Calculated properties

* clean Ta(110), reaction Hf(NMe2)4 → HfC6H18N3* + C2H5N* + H* (in which further bonds part too; Hf(NMe2)4 = tetrakis(dimethylamido)hafnium), 1.23 nm² surface unit cell, gas-phase pressure of 10 Pa: transition-state theory on rev-vdW-DF2//r2SCAN+rVV10 (remark: this method missed its lab check on sticking probabilities; with estimated vibrations) log10[k(250 °C)/s⁻¹] for the adsorbed precursor state reacting 7.7
* amorphous Si3N4 with 4.3 NH2 and 4.3 NH per nm², (1,3-cyclohexadiene)(methylcyclopentadienyl)iridium adsorbed, 1.16 nm² cell: transition-state theory on optB88-vdW//r2SCAN+rVV10 (remark: not checked against measurements; one patch of a glass that a learned potential made; the slab has a lower form) Arrhenius E_a for molecular desorption at 250 °C 0.97 eV, log10(k_des/s⁻¹) for molecular desorption at 150 °C 6.5, log10(k_des/s⁻¹) for molecular desorption at 250 °C 8.8, log10(k_des/s⁻¹) for molecular desorption at 350 °C 10.3, log10(k_des/s⁻¹) for molecular desorption at 450 °C 11.3